Simulation summary

Crystal & Symmetry & Case & Functional & Result \\
\hline
ZnHf$_2$Si & - & (010)-oriented film, about 9 Å thick (on the ordered crystal's own axes), with Hg for the outermost Zn & HSE06 & average DOS within approximately ±0.2 eV of the Fermi level 0.641 states/eV per atom \\
IrW & No. 123 & (110) surface, 11.7 Å film & PBEsol & average DOS within approximately ±0.2 eV of the Fermi level 0.724 states/eV per atom \\
PdAg & P-6m2 & (11-20) surface, 5.6 Å film & BLYP & average DOS within approximately ±0.2 eV of the Fermi level 0.712 states/eV per atom \\
Ga$_2$Sr$_5$ & No. 15 & (100) surface, 9.0 Å film & r²SCAN & average DOS within approximately ±0.2 eV of the Fermi level 1.024 states/eV per atom \\
Mn$_2$Sc$_2$CSi$_2$ & No. 139 & (100) surface, 5.7 Å film & r²SCAN & average DOS within approximately ±0.2 eV of the Fermi level 0.497 states/eV per atom; spin polarization near E$_F$ 4.98 %; largest atomic spin magnetic moment 3.103 Bohr magnetons \\
TaZrC$_2$ & No. 12 & (010) surface, 4.8 Å film & r²SCAN & average DOS within approximately ±0.2 eV of the Fermi level 0.378 states/eV per atom \\
InRuLa$_3$ & - & (10-10)-oriented film, about 13 Å thick (on the ordered crystal's own axes), with Y for the outermost La & BLYP & average DOS within approximately ±0.2 eV of the Fermi level 0.854 states/eV per atom \\
ZrSc$_2$Mg$_2$ & - & (001)-oriented film, about 11 Å thick (on the ordered crystal's own axes), with Ag for the outermost Mg & PBEsol & average DOS within approximately ±0.2 eV of the Fermi level 0.907 states/eV per atom \\
SrPdCuGe2(100) & I-4m2, No. 119 & 4.3 Å film & LDA & average DOS within approximately ±0.2 eV of the Fermi level 0.500 states/eV per atom \\
Al$_4$Cu$_2$Fe & No. 166 & (0001) surface, 13.2 Å film & r²SCAN & average DOS within approximately ±0.2 eV of the Fermi level 0.350 states/eV per atom; spin polarization near E$_F$ 29.44 %; largest atomic spin magnetic moment 1.295 Bohr magnetons \\
Mn2Fe & C2/m & (100) surface, 4.3 Å film & HSE06 & average DOS within approximately ±0.2 eV of the Fermi level 0.719 states/eV per atom \\
NiRh$_3$Ru$_4$ & No. 187 & (11-20) surface, 4.0 Å film & r²SCAN+rVV10 & average DOS within approximately ±0.2 eV of the Fermi level 1.083 states/eV per atom; spin polarization near E$_F$ 4.27 %; largest atomic spin magnetic moment 0.997 Bohr magnetons \\